## ThPo₇O₁₆ (Fm-3m)
r2SCAN results
density: 9.89 g/cm³
energy above competing phases: 69 meV/atom
cohesive energy: 4.18 eV/atom

## Mo₈BS₁₆Cl₃ (R32)
HSE06 results
calculated band gap: 1.69 eV

## In₂K₂TeS₃ (C2/c)
r²SCAN+rVV10 results
energy of formation: -1.07 eV/atom

## ZnCa₂SiTe (R3m), nonmagnetic calculation
HSE06 results
calculated least direct gap: 1.30 eV
density: 3.89 g/cm³